compound & symmetry & case & observed & theory & result \\
\hline
CuAgIrMo & No. 156 & - & - & PBE & volumetric mass density 12.56 g/cm³; average nearest-neighbor distance 2.696 Å; lattice parameter along the a axis 2.783 Å; c lattice constant 9.060 Å; ⟨d$_{NN}$⟩ (Mo site, 12-fold coordination) 2.734 Å \\
GeSc$_2$Te$_4$ & No. 160 & - & - & rVV10 & volumetric mass density 5.276 g/cm³; average nearest-neighbor distance 2.880 Å; lattice parameter along the a axis 4.140 Å; c lattice constant 42.80 Å; ⟨d$_{NN}$⟩ (Sc site, 6-fold coordination) 2.962 Å \\
ordered Ge$_{0.5}$Si$_{0.5}$C & No. 156 & P3m1 order with 12% unlike pairs & - & PBEsol & volumetric mass density 4.630 g/cm³; average nearest-neighbor distance 1.920 Å; lattice parameter along the a axis 3.159 Å; c lattice constant 20.70 Å \\
AgLiO & No. 216 & - & - & PBE & volumetric mass density 5.491 g/cm³; average nearest-neighbor distance 2.342 Å; lattice parameter along the a axis 5.409 Å; shortest distance between silver and a neighbouring atom 2.342 Å \\
CaMgS2 & R-3m & - & - & PBE & volumetric mass density 2.605 g/cm³; average nearest-neighbor distance 2.699 Å; lattice parameter along the a axis 3.871 Å; c lattice constant 18.94 Å; ⟨d$_{NN}$⟩ (Ca site, 6-fold coordination) 2.815 Å \\
Sn$_3$TiO$_8$ & No. 121 & - & - & PBE & volumetric mass density 6.415 g/cm³; average nearest-neighbor distance 1.978 Å; lattice parameter along the a axis 5.024 Å; c lattice constant 10.91 Å; mean distance between the Sn site and its first-shell neighbors 2.137 Å \\
CoAl & R-3m & spins alternating (11-20) planes & Co0.4989Al0.4989 (alloy, B2, Pm-3m): density = 6000 kg/m³ (polycrystal) & PBEsol & volumetric mass density 6.022 g/cm³; average nearest-neighbor distance 2.462 Å \\
Sn$_3$Mn$_5$ & No. 193 & - & - & PBE & volumetric mass density 7.747 g/cm³; average nearest-neighbor distance 2.645 Å; lattice parameter along the a axis 7.719 Å; c lattice constant 5.240 Å; ⟨d$_{NN}$⟩ (Sn site, 11-fold coordination) 2.822 Å \\
Rh2MnSi & Fm-3m & - & - & PBEsol & volumetric mass density 9.281 g/cm³; average nearest-neighbor distance 2.560 Å; lattice parameter along the a axis 5.913 Å; ⟨d$_{NN}$⟩ (Rh site, 8-fold coordination) 2.560 Å \\
half-Heusler ZnLiP & - & +1.5% uniaxial strain along [110] & - & PBEsol & volumetric mass density 3.720 g/cm³; average nearest-neighbor distance 2.454 Å; shortest center-to-vertex distance in the Zn coordination polyhedron 2.452 Å; maximum distance from Zn to its first-shell neighbors 2.478 Å; avg. transverse strain ε$_T$ -0.265 % \\
ordered TiSe$_{0.75}$Te$_{1.25}$ & No. 6 & - & - & r2SCAN+D3(BJ) & volumetric mass density 5.733 g/cm³; average nearest-neighbor distance 2.633 Å; lattice parameter along the a axis 6.381 Å; cell length b 3.669 Å; c lattice constant 13.30 Å; β angle of the conventional unit cell 97.44 degrees \\
W2ReO9 & P-3m1 & - & - & PBEsol & volumetric mass density 7.072 g/cm³; average nearest-neighbor distance 1.886 Å; lattice parameter along the a axis 5.367 Å; c lattice constant 6.570 Å; ⟨d$_{NN}$⟩ (Re site, 6-fold coordination) 1.880 Å \\